Simulation summary

| formula | case | method | ground-state 2S + 1 value |
|---|---|---|---|
| gaseous Mo(MeCp)(CO)⁺ | cation of: carbonyl(methylcyclopentadienyl)molybdenum | ωB97M-V//ωB97X-D3(BJ) | 3 |
| gaseous Au(CO)⁺ | cation of: carbonylgold | ωB97M-V//ωB97X-D3(BJ) | 1 |